Simulation summary

cubic ScNi4Au [F-43m] / r²SCAN / lowest zone-centre optic mode frequency (negative when imaginary) 117.6 cm^-1
tetragonal SrZn3Ga [I4mm] / r²SCAN / formation energy -0.33 eV/atom
orthorhombic In2Ga4AlP7 [Imm2], uniaxial strain ε = +2% along [100] / r²SCAN / average volume per atom 22.0 Å^3/atom
monoclinic InB3N4 [Cm], biaxially strained by +1% in the (001) plane / LDA / calculated min. direct gap 0.776 eV
trigonal NaCaYF6 [P3] / HSE06 / elastic stiffness coefficient c33 150.2 GPa / elastic stiffness coefficient c44 47.63 GPa / VRH Poisson's ratio 0.270 / vL (polycrystal) 5.997 km/s / transverse sound velocity vt of the polycrystalline aggregate 3.369 km/s / Debye temperature (elastic) 483.6 K
cubic NbAlCo4 [F-43m] / PET-OMat-S (machine-learned potential) (remark: without LO-TO splitting) / maximum zone-center phonon frequency (no LO-TO splitting) 386 cm^-1
orthorhombic Cd2HgMgS4 [Pmm2] / PET-OMat-S (machine-learned potential) / formation energy -0.71 eV/atom
tetragonal BeLi2Cl4 [I-42m] / TM / calculated min. direct gap 6.467 eV
trigonal TlGeP [P3m1] / r²SCAN / theoretical density 6.551 g cm⁻³ / ⟨dNN⟩ 2.493 Å / lattice constant a 4.178 Å / c-axis lattice parameter 10.33 Å / average nearest-neighbor distance at the 4-coordinate Tl site 2.610 Å
hexagonal MgHf4InN2 [P-6m2] / PET-MAD-S 1.6 (machine-learned potential) / average volume per atom 17.0 Å^3/atom
rhombohedral Li3LuBr6 [R3] / r²SCAN / calculated min. direct gap 5.208 eV
tetragonal CaMg2Pd3 [P4/mmm] / MACE-MPA-0 (machine-learned potential) / formation energy -0.69 eV/atom
cubic RbKBr2 [Fm-3m] / revPBE0 / average volume per atom 36.5 Å^3/atom
Ir4As4TeSe3 [R3] / r²SCAN / theoretical density 10.82 g cm⁻³ / ⟨dNN⟩ 2.473 Å / lattice constant a 8.574 Å / c-axis lattice parameter 10.37 Å / Te–neighbour distance averaged over the 4 closest atoms 2.574 Å / Se–neighbour distance averaged over the 4 closest atoms 2.528 Å
trigonal Na2ThSb2 [P-3m1] / PBEsol / average volume per atom 30.9 Å^3/atom
orthorhombic Sn4SiGe5 [Imm2], biaxially strained by -2% in the (010) plane / HSE06 / D(E) averaged from about 0.2 eV below to about 0.2 eV above EF 0.025 states/eV per atom / strain energy 9.342 meV/atom / mean biaxial stress (tension positive) -2.759 GPa
PbSi8C [R3m] / BEEF-vdW / formation energy 0.39 eV/atom
NaSbW2O8 [I-4] / PET-OMAD-S (machine-learned potential) (remark: without LO-TO splitting) / maximum zone-center phonon frequency (no LO-TO splitting) 882 cm^-1
tetragonal La3Au [P4/mmm] / LDA (remark: doubtful: it includes the strain energy of another functional's geometry) / formation energy -0.33 eV/atom
orthorhombic TaNb2WP4 [Pmm2] / HSE06 / average volume per atom 15.2 Å^3/atom
cubic YAgSn [F-43m] / OFR2 / D(E) averaged from about 0.2 eV below to about 0.2 eV above EF 0.116 states/eV per atom
BaCd2Ge2 [Fmmm] / PBEsol / lattice constant a 6.610 Å / unit-cell parameter b 6.631 Å / c-axis lattice parameter 11.07 Å / theoretical density 6.944 g cm⁻³ / ⟨dNN⟩ 2.832 Å / Cd–neighbour distance averaged over the 4 closest atoms 2.782 Å
orthorhombic TaNbGe [Fmmm], uniaxial strain ε = -2% along [001] / PBEsol / calculated bandgap 0.00 eV
rhombohedral Na2HgSnCl6 [R3] / PBEsol / directionally averaged hole effective mass (harmonic mean) 1.141 m_e / Voigt–Reuss–Hill shear modulus 7.49 GPa / Young's modulus (Voigt–Reuss–Hill average) 20.61 GPa / elastic stiffness coefficient c11 37.67 GPa / elastic stiffness coefficient c12 23.12 GPa